Simulation summary

DFT-HSE06 gives BiCrO4 (space group No. 14) a calculated minimum direct band gap of 2.10 eV and a calculated Eg (with SOC) of 2.11 eV.
DFT-HSE06 gives PuO2(SO4) (plutonyl sulfate) (space group No. 14) a calculated minimum direct band gap of 3.18 eV.
GW (G₀W₀@r²SCAN) predicts that Ba2LaTaO6 (space group R-3) has a calculated minimum direct band gap of 5.71 eV, a spectral weight of the quasiparticle peak at the VBM of 0.76, a renormalisation factor Z at the conduction-band minimum of 0.82, a calculated Eg (with SOC) of 5.57 eV and a calculated min. direct gap (incl. SOC) of 5.71 eV.
DFT-HSE06 predicts that Rb2PaI4Br2 (space group C2/m) has a calculated minimum direct band gap of 3.27 eV.